At the PBEsol on HSE06 geometries level, Cr on B's site in BN [F-43m] (charge 0, spin 3/2, about C2v symmetry, nucleus: N with 3 B at 1.49 to 1.53 Å and 1 Cr at 1.81 Å, 1.81 Å from the atom with the most spin, mean of 2 alike) shows a ¹⁴N isotropic hyperfine coupling constant of -1.81 MHz, an axial part b of the ¹⁴N hyperfine interaction (A∥ = a_iso + 2b) of 1.13 MHz, a ¹⁴N quadrupole coupling constant e²qQ/h of -2.18 MHz and a site spin magnetisation (Voronoi-cell integration) of 0.068 electrons.
At the r2SCAN on HSE06 geometries level, Zn on Al's site next to Zn on Al's site in wurtzite AlN [P63mc] (charge +1, spin 3/2, about Cs symmetry, nucleus: N with 3 Al at 1.87 to 1.91 Å and 1 Zn at 1.98 Å, 3.26 Å from the atom with the most spin, mean of 2 alike) (remark: in a test radical the isotropic part was over 25% off the all-electron value) shows a ¹⁴N isotropic hyperfine coupling constant of 4.86 MHz and an axial part b of the ¹⁴N hyperfine interaction (A∥ = a_iso + 2b) of 3.45 MHz.